Calculated properties

Task: estimate the DFT-LDA result for In2Ga2Te2SeS [Cm] (remark: doubtful: it includes the strain energy of another functional's geometry).
Answer: excess enthalpy over a mechanical mixture of Cm In4Te2SeS and Cm Ga4Te2SeS 5.496 meV/atom